Calculated properties

| formula | space group | case | experimental value | functional | remark | result |
|---|---|---|---|---|---|---|
| CuAl5 | P-3m1 | - | - | GGA-PBEsol | without LO-TO splitting | maximum zone-center phonon frequency (no LO-TO splitting) 323 cm^-1 |
| TiTaMo6 | P4/mmm | +3% [100] uniaxial strain, lateral dimensions fixed | - | GGA-PBE | - | N(E) within ~0.2 eV of E_F 0.606 states/eV per atom; strain energy E_s 13.97 meV/atom; uniaxial stress (tension positive) 9.480 GPa |
| Au3In4Sn | P4mm | - | - | PET-OMat-S (machine-learned potential) | doubtful: it includes the strain energy of another functional's geometry | E_f -0.09 eV per atom |
| Ti3WSi4 | Pmmm | - | - | WC | - | N(E) within ~0.2 eV of E_F 0.585 states/eV per atom |
| YLuSi2O7 | C2 | - | - | r²SCAN | - | m_e* 0.52 m₀ |
| L10 PtPd | - | -1.5% (001) biaxial strain | - | EAM (force field) | - | atomic volume 14.6 Å3/atom |
| ZrTaNbN3 | C2/c | - | - | GGA-PBE | - | atomic volume 11.3 Å3/atom |
| Ba3SrZr2Hf2O12 | I4mm | - | - | r²SCAN | doubtful: it includes the strain energy of another functional's geometry | E_f -3.62 eV per atom |
| RbAu5 | P6/mmm | - | - | LDA | - | DOS at the Fermi level 0.226 states/eV per atom |
| rutile germanium dioxide | P42/mnm | P = 12 GPa | GeO2 (rutile structure, P42/mnm) at ambient pressure: density = 6.279 g/cm³ (298 K); GeO2 (rutile, P42/mnm) at ambient pressure: a = 4.403, c = 2.866 Å | GGA-PBEsol | - | unit-cell edge length a 4.341 Å; c-axis length 2.863 Å; ρ_calc 6.440 g/cm3; mean NN distance 1.867 Å; d_min(O–first shell) 1.867 Å; maximum first-shell bond length around oxygen 1.871 Å |
| Ti2Mo2CN | I-4m2 | P = 6 GPa | - | r²SCAN | - | atomic volume 12.3 Å3/atom |
| calcium tellurate (CaTeO4) | Cmcm | - | - | HSE06@PBE | - | computed E_g (direct) 4.414 eV |